First-principles data

| Compound | Case | Functional | Mean bond length from Y to ammonia [Å] | Mean bond length from Y to hydroxide [Å] | Mean bond length from Y to water [Å] | Number of hydrogen bonds donated to the outer waters | Number of hydrogen bonds accepted from the outer waters |
|---|---|---|---|---|---|---|---|
| aqueous [Y(NH3)(OH)(H2O)6]²⁺ | dodecahedral, singlet | B3LYP-D4/C-PCM with 12 explicit outer waters | 2.511 | 2.269 | 2.447 | 11 | 5 |